Simulation summary

Formula; System; Method; Remark; (+5/+4) charge transition level above the VBM of amorphous InGaZnO4 [eV]
C on O's site with added H near the interface of amorphous Al2O3 on amorphous InGaZnO4; 1.2 Å into the amorphous InGaZnO4 from interface 1; TASK; "one site in one model; one charge is only metastable; the passivant doesn't stay bonded at the defect; includes a wider rearrangement of the stack; its depth differs with its charge; the same calculation in HSE06 missed its lab check"; 4.43